Simulation summary

Within r2SCAN+D3(BJ), PF4 (space group P1) is found to have an electron effective mass m* of 1.17 m_e. Within PBEsol, Cs<sub>2</sub>MnF<sub>4</sub> (space group I4/mmm, tetragonal) (remark: not the ground state; doubtful) is found to have an electron effective mass m* of 2.67 m_e. BaSrZnP2 (space group Cmc2_1) was studied in PBEsol, where its electron effective mass m* equals 0.33 m_e. Rb8AgAuBr6 (space group Immm) (on the lattice of Cs8AgAuBr6) was studied in r2SCAN, where its electron effective mass m* equals 0.61 m_e.